Computed values

compound & case & method & remark & result \\
\hline
clean GaAs(111)B-2×2 & neutral B atom on Ga's site, 1.66 nm² cell & r²SCAN+rVV10 & this method missed its lab check & total-energy difference E_2nd layer − E_6th layer -0.52 eV; E(layer 4) − E(layer 6) 0.12 eV \\
clean GaAs(110) & neutral O atom on As's site, 1.35 nm² cell & rev-vdW-DF2//r²SCAN+rVV10 & r2SCAN+rVV10 missed its lab check; includes a rearrangement of the surface; the dopant has lost some of that site's bonds & total-energy difference E_2nd layer − E_6th layer -0.36 eV \\